DFT results

- BaGeSi3O9 (space group P-6c2), O vacancy, site 6k at 0.41 0.26 0.25: r2SCAN with HSE06 band edges (remark: further charges may be stable) (+2/+1) CTL above the VBM 2.53 eV, (+2/+1) CTL below the CBM 3.47 eV, (+1/0) CTL above the VBM 2.54 eV, donor ionization energy (+1/0) 3.45 eV
- stibnite Sb2S3 (space group Pnma), Cl on S's site, site 4c at 0.38 0.25 0.56: DFT-HSE06 (+1/-1) CTL above the VBM 1.46 eV, (+1/-1) CTL below the CBM 0.38 eV
- black P, Ge_P: r2SCAN+rVV10 with HSE06 band edges acceptor ionization energy (0/-1) 0.02 eV, (0/-1) CTL below the CBM 0.38 eV
- Dy₂OS₂ (space group P2₁/c, no. 14), N_O: DFT-HSE06 (remark: further charges may be stable; 4f levels left out) (+3/+1) CTL above the VBM 0.30 eV, (+3/+1) CTL below the CBM 3.24 eV, (+1/-1) CTL above the VBM 0.92 eV, (+1/-1) CTL below the CBM 2.62 eV
- molybdenite (MoS₂) (space group P6₃/mmc, no. 194), (O_S–C_S) defect complex: DFT-HSE06 (remark: C_S–O_S(-1) has its parts in two layers; at or just beyond a band edge in HSE06) (-1/-2) CTL above the VBM 1.44 eV, (-1/-2) CTL below the CBM 0.00 eV
- SrGa₂O₄ (space group P2₁/c, no. 14), Va_O, site 4e at 0.45 0.14 0.47: r2SCAN with HSE06 band edges (remark: further charges may be stable) (+2/0) CTL above the VBM 2.24 eV, (+2/0) CTL below the CBM 2.29 eV
- zircon LuVO₄, Cl_O: DFT-HSE06 (remark: further charges may be stable) (+1/0) CTL above the VBM 2.98 eV, donor ionization energy (+1/0) 1.50 eV
- AgGaTeSe (space group Cc, no. 9), Va_Se: DFT-HSE06 (+2/0) CTL above the VBM 0.39 eV, (+2/0) CTL below the CBM 0.90 eV, acceptor ionization energy (0/-1) 0.81 eV, (0/-1) CTL below the CBM 0.48 eV, (-1/-2) CTL above the VBM 1.14 eV, (-1/-2) CTL below the CBM 0.15 eV
- YAM (Y₄Al₂O₉), Va_Y, site 4e at 0.34 0.13 0.94: r2SCAN with HSE06 band edges (remark: further charges may be stable) (+2/+1) CTL above the VBM 1.11 eV, (+2/+1) CTL below the CBM 4.93 eV, (-2/-3) CTL above the VBM 2.16 eV, (-2/-3) CTL below the CBM 3.87 eV
- spinel Y₂MgS₄, Ni_Mg: r2SCAN with HSE06 band edges (+1/0) CTL above the VBM 0.52 eV, donor ionization energy (+1/0) 2.26 eV, acceptor ionization energy (0/-1) 2.28 eV, (0/-1) CTL below the CBM 0.50 eV
- Ag₂HgSnTe₂S₂ (space group C2, no. 5), Al_Sn: r2SCAN+rVV10 with HSE06 band edges acceptor ionization energy (0/-1) 0.12 eV, (0/-1) CTL below the CBM 0.53 eV
- Sr3AlP3 (space group Cmce), S on P's site, site 16g at 0.16 0.2 0.62: DFT-HSE06 (remark: further charges may be stable) (+1/0) CTL above the VBM 1.76 eV, donor ionization energy (+1/0) 0.03 eV
- NaBa₄Sb₃O₁₂ (space group Im3̄m, no. 229), N_O, site 12d at 0.25 0 0.5: DFT-HSE06 (+1/0) CTL above the VBM 1.19 eV, donor ionization energy (+1/0) 2.39 eV, acceptor ionization energy (0/-1) 1.92 eV, (0/-1) CTL below the CBM 1.66 eV
- AgZn₂InTe₄ (space group I4̄2m, no. 121), Va_Te: r2SCAN+rVV10 with HSE06 band edges (+2/0) CTL above the VBM 0.21 eV, (+2/0) CTL below the CBM 1.32 eV, (0/-2) CTL above the VBM 1.29 eV, (0/-2) CTL below the CBM 0.24 eV
- zinc-blende CdS, Li_Cd: r2SCAN with HSE06 band edges (remark: further charges may be stable) (+1/-1) CTL above the VBM 0.31 eV, (+1/-1) CTL below the CBM 1.80 eV
- LiSr₂(CN₂)Br₃ (space group Fd3̄m, no. 227), Brᵢ: DFT-HSE06 (remark: further charges may be stable) (+1/-1) CTL above the VBM 1.20 eV, (+1/-1) CTL below the CBM 4.03 eV